Simulation summary

At the r²SCAN+D4 level, triclinic C7H8S2 (P1) shows a lattice energy UL of 73.5 kJ mol⁻¹. At the DFT-r2SCAN level, triclinic Hg7O6Cl2 (P-1) shows a lattice energy UL of 378.7 kJ mol⁻¹.